Calculated properties

pristine RuAl(110), surface Ru atom (bonded to 6 Al and 4 Ru, and to 2 C of the adsorbate; 0.2 Å above the adsorbate-free surface's top heavy atom; one of 2 alike) beside intact adsorbed hexafluorobutadiene, adsorption density 1.00 nm⁻² by r2SCAN ΔSCF on r2SCAN+rVV10 geometries (remark: its lab check passed, but had no case like this; at best metastable, as a reacted form is lower) -> Ru 3d5/2 relative binding energy (substrate line set to zero) 0.46 eV, initial-state Ru 3d5/2 chemical shift referenced to the substrate signal 0.35 eV, final-state (screening) contribution to the Ru 3d5/2 binding energy shift from the substrate line 0.11 eV